Calculated properties

TlCdAsCl₆ (space group P312) / MGGAC / average electron effective mass: 1.52 m0
ordered Mg₀.₅Cd₀.₅Se₀.₅Te₀.₅ (space group R3m) / BEEF-vdW / average electron effective mass: 0.13 m0
CdAlNO (space group Pmc21) / MVS / average electron effective mass: 0.25 m0
CsCuCdS₂ (space group Cmme) / AK13 / average electron effective mass: 1.00 m0
LiLaS₂ (space group R-3m) / PBEsol / average electron effective mass: 0.51 m0
Cd2PbSe2S2 (space group Fmm2) / TASK / average electron effective mass: 0.30 m0
BaSiSe3 (space group C2/m) / r²SCAN-L / average electron effective mass: 0.78 m0
beta-CsSiH₃ / SCAN+rVV10 / average electron effective mass: 0.72 m0
RbHgInF₆ (space group P312) / r2SCAN / average electron effective mass: 0.73 m0
K₂TiTeO₆ (space group Fm-3m) / r²SCAN+D3(BJ) / average electron effective mass: 0.44 m0
ordered Li₀.₅Na₀.₅AgI₂ (space group I-42m) / PBEsol / average electron effective mass: 0.25 m0
Li₂GeSe₃ (space group Imm2) / r²SCAN-L / average electron effective mass: 0.38 m0